Q: What does r2SCAN+rVV10 give for HgNa$_6$Te$_3$ (I4/mmm, #139)?
A: The calculated band gap is 1.7 eV.